Calculated properties

(100)-oriented orthorhombic Hf0.5Zr0.5O2 on amorphous SiO2, Zr atom (bonded to 1 H at 2.05 Å and 6 O at 2.05 to 2.42 Å; bonded to the added H; 1.4 Å into the orthorhombic Hf0.5Zr0.5O2 from the interface) at an O vacancy with added H (charge +1; 0.4 Å into the orthorhombic Hf0.5Zr0.5O2 from the interface) in a stack by HSE06 (remark: one small model of the interface; the alloy is an ordered stand-in; includes a wider rearrangement of the stack) -> zirconium partial atomic charge (IAO scheme, ground state) 1.61 e
amorphous Si4O5N2, reaction Si-N + HBr → Si-Br + H-N of one molecule with one Si-N bond, at one 1.75 Å bond picked for a low product, with the attacked Si bonded to 2 O and 2 N, and the leaving N to 3 Si at angles of 88° and 137° to the bond by transition-state theory on r2SCAN+rVV10 (remark: not checked against measurements; a learned potential made the glass; may be several orders of magnitude too high; no tunnelling or back reaction) -> log10 of the rate constant in s⁻¹ from the pre-reaction complex at 25 °C -0.9, base-10 logarithm of the per-bond reaction rate in s⁻¹ under equilibrium with the gas phase (p = 1 bar, T = 25 °C) -4.3
cubic ZrN in Fm-3m, substitutional osmium on the nitrogen site by r2SCAN (remark: not checked against measurements) -> solution energy of Os relative to bulk Os and N2 8.00 eV
O-atom transfer Ir(CH2CHCH2)(CO)2(g) + N2O(g) → IrO(CH2CHCH2)(CO)2(g) + N2(g) by transition-state theory with Eckart tunneling on PBE0-D3(BJ)//ωB97X-D3(BJ) (remark: the same calculation in ωB97M-V missed its lab check on rates; a far lower saddle may exist) -> log₁₀ of the second-order rate constant (cm³ molecule⁻¹ s⁻¹) in the infinite-pressure limit at 100 °C -40.2, log₁₀ of the second-order rate constant (cm³ molecule⁻¹ s⁻¹) in the infinite-pressure limit at 200 °C -34.4, log₁₀ of the second-order rate constant (cm³ molecule⁻¹ s⁻¹) in the infinite-pressure limit at 300 °C -30.6, log₁₀ of the second-order rate constant (cm³ molecule⁻¹ s⁻¹) in the infinite-pressure limit at 400 °C -27.9
hydroxylated α-cristobalite SiO2(101) (single silanols, 4.9 OH/nm²), band of the Si-O stretch of OH bonded to Si (mixed with the bend of OH bonded to Si; motion of the slab's own bonds; 5 modes per cell) at the reacting site before the step O-H* + Si(nPr)Cl3 → O-SiCl3* + C3H8, 1.6 nm² cell by r2SCAN+rVV10 -> average length of the bonds undergoing the stretching vibration 1.630 angstrom, interatomic force constant along the bond axis, from the Cartesian Hessian 26.4 eV/Å², weight of the assigned motion in the band 51 %
short-circuited Fe(001)/KNbO3(001)/Fe(001) capacitor with a tetragonal P4mm film, 17 cation planes thick, ending in KO, bcc Fe strained to fit the film, abrupt single-domain model by PBEsol on r2SCAN+rVV10 geometries (remark: the same calculation in HSE06 missed its lab check; sensitive to the k-mesh; carriers spilled into the film in r2SCAN+rVV10, so barriers and fields reflect a pinned band edge, not the interface) -> electron injection barrier at the electrode from which the polarization points away 0.23 eV, Schottky barrier for electrons ΦBn (P toward the contact) -0.46 eV, EF − EV at the interface that the polarisation points away from 1.31 eV, hole Schottky barrier height with polarization pointing toward the interface 2.00 eV
MoO2* ⟶ MoO* + O* on a 11.8 nm⁻² O-precovered, Si-terminated Mo3Si(110) surface, 1.35 nm² cell by harmonic transition-state theory on rev-vdW-DF2 (remark: this method missed its lab check on clean surfaces' barriers; the surface itself rearranges; the layer rearranges into a higher form than its reference, and a lower one may exist; the layer has a lower arrangement that the search missed) -> log10 of the forward rate coefficient in s⁻¹ at 200 °C -1.5, log10 of the forward rate coefficient in s⁻¹ at 300 °C 1.0, log10 of the forward rate coefficient in s⁻¹ at 400 °C 2.8
cubic TiC in Fm-3m, substitutional tin on the titanium site by optB86b-vdW on r2SCAN geometries (remark: not checked against measurements) -> solution energy of Sn relative to bulk Sn and bulk Ti 6.62 eV
amorphous InGaZnO_x (In/Ga/Zn molar ratio 1/4/1), O atom (neighbours Ga at 1.83 Å (which has 5 O), Zn at 1.83 Å (4 O), Ga at 1.92 Å (3 O); 2.42 Å from the defect) at an O vacancy holding one H (charge -1; as H on metal; the missing O was bonded to 2 Ga and 1 Zn; nearest metals Ga at 1.5 Å, Ga at 1.5 Å, Zn at 2.1 Å, Zn at 3.5 Å and Zn at 3.6 Å) by r2SCAN (remark: such values missed their lab check; a learned potential made the glass; metals trap two of the electrons, and in HSE06 such forms are almost never as stable as charge +1) -> ¹⁷O quadrupolar coupling constant C_Q 3.70 MHz, EFG tensor asymmetry 0.32
WBr5 + (CH3)3CNH2 → W((CH3)3CNH)Br4 + HBr (protonolysis, gas phase) by transition-state theory with Eckart tunneling on PBE0-D3(BJ)//ωB97X-D3(BJ) (remark: the same calculation in ωB97M-V missed its lab check on rates; strong spin-orbit coupling is left out) -> log₁₀ of the second-order rate constant (cm³ molecule⁻¹ s⁻¹) in the infinite-pressure limit at 100 °C -18.2, log₁₀ of the second-order rate constant (cm³ molecule⁻¹ s⁻¹) in the infinite-pressure limit at 200 °C -17.8, log₁₀ of the second-order rate constant (cm³ molecule⁻¹ s⁻¹) in the infinite-pressure limit at 300 °C -17.4, log₁₀ of the second-order rate constant (cm³ molecule⁻¹ s⁻¹) in the infinite-pressure limit at 400 °C -17.2
zinc-blende GaSb in F-43m, F on Sb's site, neutral, F relaxed off the site, like an interstitial beside a vacancy by PBEsol (partly with r2SCAN force constants) + T-matrix (remark: not checked against measurements; from a small supercell, whose images affect the defect strongly; the host's gap nearly or wholly closes in this functional; sensitive to a small gap between the defect's levels) -> frequency of the lowest phonon-scattering resonance, sharp or broad, determined from scattering phase shifts 1.1 THz
pre-reaction complex of the gas-phase ligand exchange RuOF4 + SiH2Cl2 → RuOClF3 + SiH2ClF, singlet by PW6B95-D3(BJ)//ωB97X-D3(BJ) (remark: not checked against measurements) -> enthalpy change from the free reactants at 298 K -13.9 kJ/mol
half-monolayer O on Mo(110), (2×1) structure with O in threefold-coordinated hollow sites, one impact of a neutral 35 eV Ar atom, incident along the normal, aimed at a point 0.1 Å from the highest atom, which is O, on a line that passes 0.10 Å from O 1.1 Å above the top and 1.65 Å from Mo at the top, slab at 0 K, depths below the host's highest atom, negative above it by r2SCAN molecular dynamics (remark: one trajectory, not a mean) -> depth of the projectile at t = 1 fs -4.44 angstrom, depth of the projectile at t = 6 fs -3.79 angstrom, depth of the projectile at t = 11 fs -3.14 angstrom, depth of the projectile at t = 16.1 fs -2.53 angstrom, depth of the projectile at t = 23.1 fs -1.90 angstrom, depth of the projectile at t = 52.8 fs -1.42 angstrom
amorphous oxide of In and Zn in the atomic ratio 5:1, O atom (bonded to 3 In and 1 Zn; 3.86 Å from the defect) at an O vacancy (charge +2; the missing O was bonded to 4 In; nearest metals In at 2.3 Å, In at 2.7 Å, In at 2.7 Å, In at 2.8 Å and In at 3.4 Å) by r2SCAN (remark: not checked against measurements; a learned potential made the glass; without the cell's charged background, about 0.2 eV higher per unit of positive charge; with the core hole its sign may differ) -> initial-state O 1s core-level shift (CLS) from the mean O binding energy in the defect-free film -0.19 eV, initial-state chemical shift of the O 1s XPS binding energy from the same atom's defect-free value -0.23 eV
hydroxylated monoclinic HfO2(-111), with 2.3 terminal OH and 2.3 bridging OH per nm², band of the Hf-O stretch of OH bonded to Hf and Zn (one mode per cell) at the reacting site after the step O-H* + ZnEt2 → O-ZnEt* + C2H6, 1.3 nm² cell by r2SCAN+rVV10 (remark: not checked against measurements; the product may have lower forms) -> out-of-plane IR intensity per cell 17 km/mol
F-43m SiGe host with beryllium incorporated at 1.56% of the silicon lattice positions (3.7×10²⁰ cm⁻³), ordered alloy, periodic array of neutral dopants, at the undoped r2SCAN lattice, no spin-orbit coupling by r2SCAN (remark: not checked against measurements) -> EV(doped) − EV(undoped) with the host cores aligned 0.113 eV, remaining spectral weight at the top of the valence band 93 %, Be contribution to the valence band maximum 2.2 %, shift of the conduction band minimum on doping, referenced to the host atomic cores 0.046 eV, unfolded weight at the conduction band edge Ec 99 %, Be contribution to the conduction band minimum 0.2 %
triclinic Ge4SeS3 in P-1, substitutional gallium on the germanium site, an ordered alloy, on the 2i site with 3 S neighbours at a mean 2.44 Å, with the pure elements as reservoirs by rev-vdW-DF2 with HSE06 band edges (remark: not checked against measurements) -> energy of defect formation with the Fermi level at the gap centre -0.13 eV, preferred defect charge q with the electron chemical potential at mid-gap -1 e
wurtzite GaN with P on 8.33% of the anion sites, stress-free, Ga48P4N44 cell by HSE06 (remark: not checked against measurements) -> longitudinal acoustic velocity along c (open circuit) 8.00 km/s
HfZrO4 in Pc, interstitial N, net spin 1 μB at charge +2 and 0 μB at charge +1, in a metastable form at charge +1 by HISS (remark: such barriers missed their lab check, and real ones can be far lower) -> Marcus barrier for conduction-band electron capture by the +2 charge state 0.93 eV
diamond cubic Si in Fd-3m, Bi on Si's site next to Bi on Si's site, net spin 1 μB at charge +1 and 0 μB at charge 0 by DD-r2SCAN + one-dimensional multiphonon theory with HSE06 coupling (remark: one charge is never the lowest (negative U); it has rearranged away from the named sites; the pair isn't bound at some charges; one vibration describes it poorly; from an extrapolated curve; such values missed their lab check badly, and real capture can be far faster) -> direct nonradiative multiphonon hole capture cross section at T = 300 K, initial charge state 0 2e-24 cm²
breakdown of SiHCH2CHCH2 already adsorbed on Co/Si-terminated CoSi2(110) into CH2CHCH2* and SiH* by RPBE//rev-vdW-DF2 (remark: the surface itself rearranges) -> activation energy (Ea) relative to the adsorbed reactant state 0.98 eV
alpha-Al2O3, substitutional chlorine on the oxygen site next to substitutional magnesium on the aluminum site, charge +1, spin 1/2, about C1 symmetry, nucleus: Cl with 3 Al at 2.13 to 2.26 Å and 1 Mg at 2.32 Å, part of the defect, 2.75 Å from the atom with the most spin by HSE06 (remark: this charge is never the stable one) -> eQV_zz/h for ³⁵Cl 14.7 MHz, asymmetry parameter of the electric-field-gradient (EFG) tensor 0.87, integrated spin magnetization in the atom's Voronoi volume 0.006 electrons, atomic p spin population ρp (PAW sphere) 0.006 electrons
Fe2 cluster on freestanding monolayer MoS2 with one in 16 top S atoms missing, lowest form found, unreacted with the surface by HSE06+D3(BJ)//r2SCAN+rVV10 (remark: the same calculation in r2SCAN+rVV10 missed its lab check; each separated part has a vacancy of its own; its magnetic state differs between methods) -> binding energy per atom relative to isolated adatoms (positive = bound) -0.94 eV, energy required to detach a single atom from the cluster onto the bare surface as an isolated adatom -1.89 eV
amorphous InGaZnO_x (In/Ga/Zn molar ratio 1/3/2), Ga atom (bonded to 4 O; 3.20 Å from the defect) (the lower in coupling of 2 such) at an O vacancy holding one H (charge +1; as H on metal; the missing O was bonded to 3 Ga; nearest metals Ga at 1.8 Å, Ga at 1.8 Å, Ga at 3.3 Å, Ga at 3.4 Å and Ga at 3.4 Å) by LAK on r2SCAN geometries (remark: such values missed their lab check; a learned potential made the glass) -> C_Q(⁷¹Ga) -18.9 MHz